Calculated properties

SiF4 adsorbed on hydroxylated monoclinic HfO2(001), with 7.6 bridging OH per nm², coverage 0.95 per nm², intact; HSE06-D3//r2SCAN+rVV10 (remark: not checked against measurements); adsorption energy, negative when adsorption is favourable: -1.49 eV
anatase titania (I41/amd), interstitial N, in the energetically most favorable arrangement on its migration route; r²SCAN (remark: not checked against measurements); min eig(Pij), elastic dipole tensor, q = -1, EF − E_VBM = 0 (positive for expansion): 3.2 eV; second-largest principal value of the elastic dipole tensor Pij at q = -1 with the Fermi level at the valence band edge (positive sign for expansion): 4.8 eV; P1 in the -1 charge state for EF = Ev (elastic dipole principal values ordered P1 ≥ P2 ≥ P3, positive for dilatation of the crystal): 6.6 eV
gaseous PHMe2, name: dimethylphosphine; binary-encounter-Bethe (BEB) theory on G0W0 levels//ωB97X-D3(BJ) (remark: not checked against measurements); total ionization cross section at an incident electron energy of 70 eV: 10.8 Å²; total ionization cross section at an incident electron energy of 100 eV: 10.2 Å²; total ionization cross section at an incident electron energy of 200 eV: 7.77 Å²; total ionization cross section at an incident electron energy of 500 eV: 4.41 Å²; total ionization cross section at an incident electron energy of 1000 eV: 2.64 Å²
amorphous multicomponent oxide with In, Ga and Zn cations in a mole ratio of 1:4:1, Ga atom (bonded to 4 O; to 5 O without the defect; 2.48 Å from the defect) at interstitial H (charge -1; as a hydroxyl; nearest metals Ga at 2.5 Å, Zn at 2.5 Å, Ga at 2.5 Å, Ga at 2.5 Å and Ga at 2.7 Å); LAK on r2SCAN geometries (remark: such values missed their lab check; a learned potential made the glass; metals trap two of the electrons, and in HSE06 such forms are almost never as stable as charge +1; includes a lasting rearrangement of the glass); gallium-71 quadrupolar coupling C_Q: -29.5 MHz
reaction Ti(N(CH3)2)2Cl* → Ti(N(CH3)2)2* + Cl* on Si/Ti-terminated C54-TiSi2(131) (axes a < b < c); rev-vdW-DF2 (remark: this method missed its lab check; the barrier may be too low, as DFT didn't follow the whole path); reaction barrier measured from the adsorbed reactant: 0.93 eV
c-boron nitride, Nb substitutional on B; DD-RSH-CAM (remark: less sure for a partly filled d or f shell); (2+/+) thermodynamic transition level above the valence band edge: 2.22 eV; (2+/+) thermodynamic transition level below the conduction band edge: 4.32 eV; (+/0) thermodynamic transition level above the valence band edge: 3.75 eV; (+/0) thermodynamic transition level below the conduction band edge: 2.79 eV
bare Ta(110), Mo atom (bonded to 4 Ta of the surface) of reacted MoCl5 (split into Mo (on Ta) and 5 × Cl (on Ta)), coverage 0.81 per nm²; r2SCAN on r2SCAN+rVV10 geometries (remark: other products may be lower); ground-state QTAIM charge of Mo: -0.38 e; Bader charge on core-ionised Mo, counting the hole's positive charge: -0.66 e; Bader electrons gained by the adsorbate upon core-hole creation (overestimates the charge transfer): 1.27
attack of the HO2⁻ anion on the Si-N bond of the silicon nitride model cluster Si(NHSiH3)(OH)2-NHSiH3 in aqueous solution, cleaving it with the O-O bond of the anion preserved, 3 added explicit waters, c(etchant) = 1 mol/L, along the associative path; LC-ωPBE-D3(BJ)/SMD//B3LYP-D4 (remark: this method missed its lab check); Gibbs energy change ΔG for forming the prereaction complex from the separated reactants at 25 °C: -7.5 kJ mol⁻¹; Gibbs free energy of the first transition state (Si-O bond formation) relative to the separated reactants at 25 °C: 35.3 kJ mol⁻¹; free-energy difference at 25 °C (first intermediate, an adduct, minus separated reactants): 17.7 kJ mol⁻¹; Gibbs free energy of the second transition state (H transfer) relative to the separated reactants at 25 °C: 51.7 kJ mol⁻¹; relative Gibbs energy of the adduct INT2 (25 °C, separated reactants as zero): 29.4 kJ mol⁻¹; ΔG‡ for Si-N bond cleavage via TS3 measured from the separated reactants at 25 °C: 34.6 kJ mol⁻¹